Crystal, Space group, Case, Method, Remark, Result
TiN, Fm-3m, "interstitial P, P takes a site of N and pushes that atom out, under 1 bar each of PH3 and H2, if no compound forms", r2SCAN+rVV10 on rescaled r2SCAN geometries, "not checked against measurements; the small cell strains the interstitial, raising its energy", log10 of the phosphorus solubility (atoms per host atom) at 100 °C -111.0; log10 of the phosphorus solubility (atoms per host atom) at 400 °C -61.0; log10 of the phosphorus solubility (atoms per host atom) at 800 °C -37.7
the gas-phase dissociative electron attachment e⁻ + VEt3(OH) → VEt3 + OH⁻, -, -, PBE0-D3(BJ)//ωB97X-D3(BJ), not checked against measurements, thermodynamic threshold energy at 0 K 2.66 eV
a-In-Ga-O (cation ratio In:Ga = 1:2), -, "Ga atom (bonded to 4 O; 2.50 Å from the defect) at interstitial H (charge -1; as a hydroxyl; nearest metals Ga at 2.5 Å, Ga at 2.6 Å, In at 2.9 Å, In at 3.1 Å and Ga at 3.3 Å)", r2SCAN meta-GGA, "not checked against measurements; a learned potential made the glass; it may ionize in a larger cell; metals trap two of the electrons, and in HSE06 such forms are almost never as stable as charge +1; without the cell's charged background, about 0.2 eV higher per unit of positive charge; with the core hole its sign may differ", "initial-state Ga 1s core-level shift (CLS) from the mean Ga binding energy in the defect-free film 0.23 eV; Ga 1s BE shift (initial state only, same atom, defective minus pristine) 0.27 eV"
InF3(01-12) surface, -, "reaction In(OiPr)* + F* + iPrOH(g) → In(OiPr)2* + HF(g) at a top In atom (originally bonded to 6 F), 1.17 nm^2 surface supercell", ωB97M-V//r2SCAN+rVV10, not checked against measurements; a state may be metastable, ligand uptake energy (negative = exothermic) 0.21 eV
gaseous MoH(OSi(NH2)3)F4, -, -, ωB97X-D3(BJ), -, permanent dipole moment 6.17 D
"In-Ga-Zn oxide (amorphous, 10:1:1 metal atomic ratio)", -, "In atom (bonded to 4 O; to 5 O without the defect; 2.56 Å from the defect) at an O vacancy holding one H (charge -1; as H on metal; the missing O was bonded to 4 In; nearest metals In at 1.7 Å, In at 1.9 Å, In at 2.6 Å, In at 2.6 Å and In at 4.0 Å)", r2SCAN meta-GGA, "such values missed their lab check, which had only other elements; a learned potential made the glass; it may ionize in a larger cell; metals trap two of the electrons, and in HSE06 such forms are almost never as stable as charge +1; the sign means little, as η is near 1", indium-115 quadrupolar coupling C_Q 237 MHz; quadrupolar asymmetry parameter ηQ 0.90
clean (110)-oriented GaAs surface, -, "Cl atom (bonded to B; Cl-B 1.90 Å; one of 2 alike) of intact adsorbed BCl3, at a coverage of 0.74/nm²", r2SCAN+rVV10, -, height z (z = 0 at the top heavy atom of the adsorbate-free surface) 1.3 Å
4H-CSi, -, "silicon–phosphorus defect pair (Si_C–P_C), 4H polytype, charge +1, Cs symmetry, local vibrational mode: the highest of 3, in a phonon gap", r2SCAN meta-GGA, "its lab check passed, but had no case like this", harmonic wavenumber 689 cm-1; harmonic wavenumber for ²⁸Si → ³⁰Si isotopic substitution at the Si atom of the defect 678 cm-1
monoclinic O2Zr, -, "tungsten at the zirconium position, charge 0, spin 1, about C1 symmetry, nucleus: Zr with 7 O at 2.05 to 2.28 Å, 3.44 Å from the atom with the most spin", PBEsol on HSE06 geometries, hardly checked against measurements for such a metal; the isotropic part is numerically unsure by about 3 MHz; the isotropic part lacks core polarization, isotropic ⁹¹Zr HFCC -5.45 MHz
clean C54 TiSi2(001) surface, -, "Ti atom (bonded to 4 Br, and to 2 Si and 2 Ti of the surface) of intact adsorbed TiBr4, at a coverage of 0.64/nm²", PBEsol ΔSCF on r2SCAN+rVV10 geometries, "not checked against measurements; the thin slab distorts; the surface is metastable, as it has a lower form; partly dissociated, with a bond stretched by over 18%; less sure for a transition metal in a compound", work-function-corrected Ti 2p3/2 binding energy shift vs. Ti with 4 bonded Br neighbours in TiBr4 vapour (Φ of the adsorbate-free surface added) -5.60 eV
antiparallel bilayer of MgBr2 on GaSe sliding from AbbA BaC to AbbA CbA stacking, -, "bottom-up stacking notation, uppercase anions, strained into a commensurate 1×1 cell", optB86b-vdW, not checked against measurements; sensitive to the choice of valence shells, interlayer binding energy (in AbbA CbA stacking) 17.01 meV/Å²; barrier to slide out of AbbA CbA stacking 13.03 meV per unit cell; sliding barrier per area (out of AbbA CbA stacking) 1.047 meV/Å²; sliding barrier relative to AbbA BaC stacking 11.13 meV per unit cell; peak interlayer shear stress (out of AbbA CbA stacking) 237 MPa
"slab model of the antipolar orthorhombic Pbca Hf0.5Zr0.5O2 (001) surface (free-standing, 6 cation layers)", -, "indexed on a 10.0 × 5.2 × 5.1 Å cell, Hf and Zr in alternate planes, bare, doped with 1 La for Hf and 1 interstitial H per 53 Å² cell, dopants in the outermost cation layer", one-shot HSE06 on r2SCAN+rVV10 orbitals and geometries, the same calculation in r2SCAN+rVV10 missed its lab check; includes a lasting rearrangement of the host; includes a rearrangement of a face with the dopants in the middle, relative energy of La at this site vs. the film center (negative if more stable here) -2.814 eV per La
MgO, "Fm-3m, cubic", "rhodium at the magnesium position, charge +2, spin 1/2, about D4h symmetry, nucleus: Rh with 6 O at 1.99 to 2.04 Å, part of the defect and with the most spin", PBEsol on HSE06 geometries, -, Voronoi atomic spin population ρ 0.591 electrons
reactant complex of the gas-phase protolysis Hf(N(CH3)2)4 + CH3CH(CH3)OH → Hf(CH3CH(CH3)O)(N(CH3)2)3 + HN(CH3)2, -, singlet spin state, ωB97X-D3(BJ), -, entropy change from the isolated reactants at 298 K and 1 bar -192.6 J/(mol K); sum of Hirshfeld atomic charges Σq over the fragment from reactant 1 -0.18 e
"In-Ga-Zn oxide (amorphous, 1:1:2 metal atomic ratio)", -, "O atom (bonded to 1 In and 2 Zn; 3.21 Å from the defect) at interstitial H (charge +1; as a hydroxyl; nearest metals Ga at 2.5 Å, Zn at 2.6 Å, Ga at 2.7 Å, In at 2.7 Å and In at 2.8 Å)", HSE06 on r2SCAN geometries, such values missed their lab check; a learned potential made the glass; includes a lasting rearrangement of the glass, ¹⁷O quadrupole coupling constant (C_Q) 1.16 MHz
vitreous GeS2, -, "reaction Ge-S + H2S → Ge-SH + H-S of one molecule with one Ge-S bond, product structure from scission of a representative 2.26 Å bond in a 82° Ge–S–Ge bridge, target Ge originally bound to 4 S, departing S to 2 Ge", r2SCAN+rVV10, a learned potential made the glass, Ge···S separation of the attacked centre and the leaving atom 4.05 Å; distance between the attacked Ge and the S of the molecule 2.21 Å; separation of the migrating hydrogen from the molecule-derived sulfur 4.38 Å; distance d(S–H) between the leaving and transferred atoms 1.35 Å
"MgZnO2 (Pmc2₁) with 3.12% Sb on the Zn site, 6.6×10²⁰ Sb atoms/cm³", -, "ordered alloy, periodic neutral dopants, undoped r2SCAN lattice, site symmetry m, no SOC", TASK on r2SCAN geometries, "the same calculation in HSE06 missed its lab check; another form is close in energy, and other methods may prefer it", optical band gap widening of the undoped host with the same number of electrons in the rigid-band model 0.695 eV; optical mass m_opt of the unperturbed host bands filled to the same electron concentration 0.459 m0; unscreened intraband plasma energy ħω_p of the dopant-free host with the Fermi level rigidly shifted to the same electron density 1.41 eV
reactant complex of the gas-phase insertion WH2Cp2 + GeH2 → WH(GeH3)Cp2, -, singlet spin state, ωB97X-D3(BJ), -, r(W–H) of the scissile bond 1.75 Å; tungsten-hydrogen bond order from Mayer analysis for the bond that the reaction breaks 0.63; W–Ge distance (bond formed in the reaction) 3.06 Å; bond order (Mayer) of the W–Ge bond formed on going from reactants to products 0.49; Ge–H distance (bond formed in the reaction) 1.90 Å; bond order (Mayer) of the Ge–H bond formed on going from reactants to products 0.27
bare Al(111), -, "C atom (in C5H5Co; bonded to H, 2 C and Co; one of 5 alike) of the adsorbed product of the step CoCp2 → Co(C5H5)* + C5H5*, coverage 0.91 per nm²", PBEsol ΔSCF on r2SCAN+rVV10 geometries, not checked against measurements; the product may have lower forms, work-function-corrected C 1s binding energy shift vs. C with 4 bonded H neighbours in CH4 vapour (Φ of the adsorbate-free surface added) -1.97 eV
a single Co adatom on Nb(100), -, -, r2SCAN+rVV10, this method missed its lab check on metal adatoms, atomic adsorption energy with respect to the isolated atom (negative means binding) -4.873 eV
H2F3⁻-mediated Si–N bond scission in the SiCN model cluster Si(CH3)2(NH2)-NHSiH3 in water, -, "plus 3 explicit H2O, etchant conc. 1 M, proceeding associatively", PBE0-D3(BJ)/SMD//B3LYP-D4, "this method missed its lab check; probably overstates the barrier, as another protonated group would leave first; ωB97M-V's Si-N barriers are far below those from measured etch rates", "overall free-energy barrier ΔG‡ (25 °C, largest climb from the reactants or any earlier minimum) 48.9 kJ mol⁻¹; log10 of the pseudo-first-order Eyring rate constant per bond in s⁻¹ at 25 °C and 1 mol/L etchant 4.2"
Ga at the Si site near the SiO2-on-Al0.25Ga0.75N polar-face interfaces, -, "5.8 Å into amorphous SiO2 from interface 2 (N face, (000-1), of Al0.25Ga0.75N), site bonded to 4 O", HSE06 hybrid DFT, one site in one model, "net spin polarization N↑ − N↓ in charge state 0 1 Bohr magnetons; minimum bond length at the Ga atom (Ga–O bond), charge state 0 1.770 Å; intrinsic atomic orbital (IAO) partial charge of Ga in charge state 0 1.25 e; maximum Hirshfeld spin moment on a single atom (O), charge state 0 0.78 Bohr magnetons"
(110)-oriented molybdenum with 21.5 × 10¹⁴ hydrogen atoms/cm² added to its bare surface, -, "recoil ejection of Mo from the surface, θ = 0° kick along the outward normal to Mo, anchored by 10 Mo-Mo and 4 Mo-H bonds, 1.17 Å below the highest atom, 0.84 nm² cell, 0 K", PBEsol on r2SCAN geometries, the same calculation in r2SCAN missed its lab check on differences between elements' cohesive energies, energy required to fully detach neutral Mo without re-optimisation of any atomic positions 10.84 eV
hexagonal La2O3, P-3m1, "Al on La's site next to Si on La's site, charge -1, C1 symmetry, atom: the defect's Si, with 3 O as neighbours", r2SCAN meta-GGA, the structure may be metastable in r2SCAN, highest local vibrational mode (LVM) frequency with only this atom allowed to move 507 cm-1; second-highest vibrational wavenumber from the single-atom partial Hessian (all other atoms frozen) 474 cm-1; Einstein-oscillator wavenumber ν̃_E for one atom vibrating along its axis of smallest force constant in an otherwise rigid lattice 387 cm-1